Calculated properties

Compound	Space group	System	Functional	Result
orthorhombic ordered CdTe0.25Se0.75	Pmm2	Ge(Te) center	r2SCAN+rVV10, against HSE06's band edges	defect's donor level, below the conduction-band bottom 0.79 eV; peak of the defect's emission 0.00 eV; defect's classical barrier to capture 0.06 eV
GaAsO2	P63/mmc	-	r²SCAN	density 6.11 g/cm³; energy above competing phases 194 meV/atom; cohesive energy 4.22 eV/atom; states at Fermi level 0.11 per eV per atom